At the LDA level, tetragonal Mg2 Pb1 Sn2 Te5 (space group I4mm, tetragonal) (+1% strain applied along the [110] axis) shows a volume per atom of 29.6 Å3/atom.
According to r²SCAN, orthorhombic Cd2 O6 P1 Sb1 (space group Cmcm, orthorhombic) has an average electron effective mass of 0.80 m₀.
According to mBEEF, cubic Fe3 Ge1 (space group Pm-3n, cubic) has a reflectance R at λ = 589 nm of 62.30 %, a refractive index at 589 nm of 3.534, an imaginary part of the refractive index at 589 nm of 4.115, a refractive index at 193 nm of 1.963 and an imaginary part of the refractive index at 193 nm of 2.162.
At the LAK level, trigonal Hf1 Mo3 Se2 Te6 (space group P3m1, trigonal) (+2.4% strain applied along the [0001] axis) shows a near-Fermi-level density of states (DOS, window half-width ≈ 0.4 eV) of 0.213 states/eV per atom.